A surface Ti atom (bonded to 8 Si, and to O of the adsorbate; level with the adsorbate-free surface's top heavy atom; one of 2 alike) beside intact adsorbed HCOOH on bare, unpassivated (001) surface of the C54 polymorph of TiSi₂ (adsorbate coverage of 0.64 per nm²) was studied in r²SCAN ΔSCF on r²SCAN+rVV10 geometries (remark: its lab check passed, but had no case like this; the thin slab distorts; the surface is metastable, as it has a lower form), where its binding energy offset of the titanium 2p3/2 photoemission peak from the substrate's own peak equals 0.55 eV, its Ti 2p3/2 XPS shift due to initial-state effects, measured from the substrate's own peak equals 0.89 eV and its relaxation contribution to the Ti 2p3/2 chemical shift with respect to the substrate peak equals -0.34 eV. Within ωB97M-V//ωB97X-D3(BJ), the gas-phase dissociation HfOBr⁺ → HfO⁺ + Br (remark: not checked against measurements) is found to have a fragmentation energy at 0 K of 3.84 eV. Within r2SCAN meta-GGA, Al on Zr's site in a stack of orthorhombic Hf0.5Zr0.5O2 between W(001) electrodes with 6.0 more O per nm² (7.5×10¹³ defects/cm² in orthorhombic Hf₀.₅Zr₀.₅O₂, on a site with 7 O neighbors, 3.1 Å from the electrode's surface plane at interface 1) (remark: one site in one model; only its sign was checked against measurements) is found to have a shift of the metal/oxide barrier for electrons (positive toward higher effective work function) of -0.05 eV. Within HSE06-D3(BJ)//r²SCAN+rVV10, surface-fluorinated α-Al₂O₃(0001), 15.3 F nm⁻² (1.37 nm² supercell) is found to have an energy of the slab's highest occupied electronic state, with the vacuum level at zero of -10.19 eV and a LUMO level of the slab relative to vacuum of -1.50 eV. the reaction Ni(dmap)2(g) + 2 SiH4(g) → NiSi2(s) + CH3N(CH3)CH2C(CH3)O(g) + CH3CHCH2(g) + CH3NCH2(g) + 4 H2(g) + H2O(g) (dmap: 1-dimethylamino-2-propoxide) was studied in RPBE//rev-vdW-DF2 (remark: this method missed its lab check, putting depositions too far uphill), where its reaction energy (electronic) equals -0.81 eV, its free energy of reaction, ΔGr, at 200 °C and a partial pressure of 1 bar for each gas equals -5.00 eV, its free energy of reaction, ΔGr, at 300 °C and a partial pressure of 1 bar for each gas equals -5.78 eV and its free energy of reaction, ΔGr, at 400 °C and a partial pressure of 1 bar for each gas equals -6.58 eV. the gas-phase reaction YCl3(SMe2) → YCl3 + Me2S was studied in a collision-limit estimate on CCSD(T)//PBE0-D3(BJ) (remark: not checked against measurements), where its log10 of the upper limit to the high-pressure-limit rate constant (s⁻¹) at 200 °C equals 4.0, its log10 of the upper limit to the high-pressure-limit rate constant (s⁻¹) at 300 °C equals 6.4 and its log10 of the upper limit to the high-pressure-limit rate constant (s⁻¹) at 400 °C equals 8.1. Within rev-vdW-DF2//r²SCAN+rVV10, the reaction MoO2Cl2 → MoOCl* + O* + Cl* (in which further bonds part too) on clean Ru(0001) (surface cell area 1.01 nm²) (remark: r2SCAN+rVV10 missed its lab check on barriers; a higher saddle may lie on the way; the saddle may be that of another motion) is found to have a TS energy relative to separated reactants of -2.52 eV. Within rev-vdW-DF2//r²SCAN+rVV10, the reaction [O]* + MoO2Cl2 → Cl* + [O]MoO2Cl* at a full inhibitor layer of acetic acid (bound by AcOH → C2H3O* + O* + ½ H2; 3.9 per nm²) on clean Mo(110) (surface cell area 1.54 nm²) (remark: not checked against measurements; an unconfirmed saddle) is found to have a TS energy relative to separated reactants of -0.43 eV and an energy barrier with respect to the adsorbed state of 1.28 eV.